Calculated properties

r2SCAN+rVV10 run on La4AsP3 (Cmmm, No. 65) finished: B/G = 1.61, vl = 5.12 km s⁻¹, transverse sound velocity = 2.98 km s⁻¹, average speed of sound = 3.31 km s⁻¹, Debye temperature (ΘD) = 324 K, minimum lattice contribution to the thermal conductivity = 0.67 W/m·K
r2SCAN+rVV10 run on C2H8Cl6CuNZr (P21/c, No. 14) finished: B/G = 2.20, vl = 3.31 km s⁻¹, transverse sound velocity = 1.76 km s⁻¹, average speed of sound = 1.97 km s⁻¹, Debye temperature (ΘD) = 239 K, minimum lattice contribution to the thermal conductivity = 0.63 W/m·K
DFT (r2SCAN) run on Ga2IrRhSr (I-4m2, No. 119) (remark: metallic, and in good metals electrons carry most of the heat) finished: B/G = 1.87, vl = 4.14 km s⁻¹, transverse sound velocity = 2.31 km s⁻¹, average speed of sound = 2.57 km s⁻¹, Debye temperature (ΘD) = 286 K, minimum lattice contribution to the thermal conductivity = 0.68 W/m·K
DFT (r2SCAN) run on MoSc (Imma, No. 74) (remark: metallic, and in good metals electrons carry most of the heat) finished: B/G = 1.97, vl = 5.44 km s⁻¹, transverse sound velocity = 2.99 km s⁻¹, average speed of sound = 3.34 km s⁻¹, Debye temperature (ΘD) = 371 K, minimum lattice contribution to the thermal conductivity = 0.89 W/m·K